DFT results

Within HSE06, Ba2Sr2GeTe2 [Fdd2] is found to have a calculated minimum direct energy gap of 1.28 eV and a calculated band gap with SOC of 1.23 eV. Within a learned potential, harmonic, on a structure that the potential relaxed and DFT didn't, Si$_{27}$O$_{52}$ [C2] is found to have a wavenumber of the lowest-lying q = 0 optical phonon computed with an ML potential (negative for an unstable mode) of 60 cm-1, an ω$_{max}$(Γ) (MLIP, no LO-TO splitting) of 1241 cm-1, a lowest phonon frequency at cell-doubling wavevectors from a machine-learning potential (negative if imaginary) of 42 cm-1, a largest imaginary phonon frequency from a machine-learning potential (given as negative, 0 if none) of 0 cm-1, an upper limit of the phonon spectrum predicted by an ML potential of 1261 cm-1 and a first moment of the normalised phonon DOS from a machine-learned potential of 570 cm-1. CaV2O6 [Pbcn] was studied in HSE06, where its calculated minimum direct energy gap equals 3.88 eV. The (0001) surface plane of CoMn$_2$V$_3$O$_8$ (cobalt manganese vanadium oxide) [R$\bar{3}$m] was studied in RPBE, where its DFT-RPBE adsorption energy E$_{ad}$ of molecularly adsorbed CO$_2$ equals -0.72 eV. Within r²SCAN, HfTaC$_2$ (hafnium tantalum carbide) [R$\bar{3}$m] is found to have an E$_f$ of -0.93 eV/atom. K$_2$TiGeO$_5$ [P4/nmm] was studied in HSE06, where its calculated minimum direct energy gap equals 5.12 eV and its calculated band gap with SOC equals 4.99 eV. Within r²SCAN+U+rVV10, La$_2$NiHfO$_6$ (lanthanum nickel hafnium oxide) [P2$_1$/c] is found to have an E$_f$ of -3.35 eV/atom. Within r²SCAN+rVV10, Ag at an interstitial site ($\mathrm{Ag_{i}}$) in Tl$_2$Cd$_{13}$Te$_{16}$ (thallium cadmium telluride) [P$\bar{4}$m2] is found to have a V(host + one Ag atom) − V(host) of 30.8 Å³ and a total magnetic moment of the cell with one extra Ag atom relative to the pristine cell of 0.00 μB. Within r²SCAN, a neutral La vacancy in La4N2S3 [Pnnm] (La-rich) is found to have a formation energy E$_f$ of 6.53 eV. SrGe3SiO9 [P3] was studied in HSE06, where its calculated bandgap energy equals 5.33 eV. Bi$_{14}$WO$_{24}$ (bismuth tungsten oxide) [P1] was studied in HSE06, where its calculated minimum direct energy gap equals 3.85 eV and its calculated band gap with SOC equals 3.47 eV. Within r²SCAN, the (11-20) surface of Sr4Zn3Al3Si17 [R3c] is found to have a surface energy γ of 0.82 J m⁻².